Calculated properties

Hf4CN3 in #221
functional: isotropic Eliashberg theory in PBEsol
isotropic Migdal–Eliashberg critical temperature: 3.1 K

Li4Zn3Ga in P-4m2
functional: r2SCAN meta-GGA
minimum principal-axis plasma energy ħω_p,min: 6.39 eV
solar absorptance of a flat surface: 21 %
LSPR quality factor −ε′/ε″ (λ = 800 nm): 3.95
power reflection coefficient at 800 nm: 91 %
daylight transmittance at a film thickness of 10 nm: 67 %
reflectivity difference ΔR between polarisations at λ = 800 nm: 3 points